DFT results

Compound, Symmetry, System, Method, Remark, Formation energy E_f [eV]
Ir1 Rh1 W2, I4/mmm, "neutral tungsten on the rhodium site, supercell size: 32 atoms, reference: pure elements", r2SCAN, -, 1.6
Ag1 Ni2 Te3, P-3m1, "neutral silver vacancy, supercell size: 36 atoms, reference: pure elements", HSE06, doubtful: it includes the strain energy of another functional's geometry, 0.2
Ge1 Ni3 Si2, P2₁/m, "neutral germanium on the nickel site (next to 2 Ge, 4 Ni and 4 Si), supercell size: 24 atoms, reference: pure elements", HSE06, doubtful: it includes the strain energy of another functional's geometry, 3.8
ordered CdS₀.₆Se₀.₄, C2, "neutral cadmium vacancy (site 3 of 3), supercell size: 30 atoms, reference: pure elements", r2SCAN, -, 4.4
Ba2 Bi4 Ca1 Pd3, P-4m2, "neutral palladium vacancy (5-fold site), supercell size: 30 atoms, reference: pure elements", PBEsol, -, 0.9
Mo1 Ta7, Im-3m, "neutral molybdenum on the tantalum site (next to 8 Ta), in the tantalum-rich limit, using a cell of 32 atoms", r2SCAN, -, -0.2
CaMgTi2O6, R3, "neutral Ca vacancy, 40-atom cell, from the pure elements", PBEsol, -, 9.5
TiTaMo2Al8, Imm2, "neutral Al vacancy (next to 6 Al, 3 Mo, 1 Ta and 2 Ti), 36-atom cell, from the pure elements", r2SCAN, -, 1.9
Ca11 Sr1, P4/mmm, "neutral calcium vacancy (site 2 of 5), in the strontium-rich limit, using a cell of 24 atoms", LDA, doubtful: it includes the strain energy of another functional's geometry, 1.8
Al4 Ga2 N3 P3, Cm, "neutral nitrogen vacancy (site 2 of 3), supercell size: 24 atoms, reference: pure elements", PBEsol, -, 3.3
ordered NbW₀.₅Mo₀.₅, P4/mmm, "neutral niobium on the tungsten site, supercell size: 32 atoms, reference: pure elements", OFR2, doubtful: it includes the strain energy of another functional's geometry, 0.0
MgCd6ZnSe8, I-4m2, "neutral Se vacancy (next to 3 Cd and 1 Mg), 32-atom cell, from the pure elements", PBEsol, -, 2.8
Bi3 Pd12 Zr1, P4/mmm, "neutral palladium vacancy (site 1 of 5), supercell size: 32 atoms, reference: pure elements", r2SCAN-L, doubtful: it includes the strain energy of another functional's geometry, 1.9
Ba3 Bi2 Fe1 O9, P-3m1, "neutral native oxygen interstitial, supercell size: 30 atoms, reference: pure elements", MS0, doubtful: it includes the strain energy of another functional's geometry, 1.0
ScHf6N8, Fm-3m, "neutral Sc-on-Hf antisite, 30-atom cell, from the pure elements", MACE-MPA-0 (machine-learned potential), -, -0.2
Ga4Al4P5As3, Pmm2, "neutral P-on-Ga antisite (site 2 of 4), 32-atom cell, from the pure elements", MACE-MPA-0+D3(BJ) (machine-learned potential), -, 1.8